- palmierite-type Sr3V2O8, Bi_V center, substitution level 1/4: r²SCAN lattice parameter a 5.745 angstrom, unit-cell parameter c 20.17 angstrom, mean dopant-site bond length (CN = 4) 1.960 angstrom, ΔV_atom/V_atom 5.179 %
- Nb2WMo3 (space group Cmmm), neutral Nb-on-W antisite, 36-atom cell, from the pure elements: PBEsol defect formation enthalpy ΔHf -0.15 eV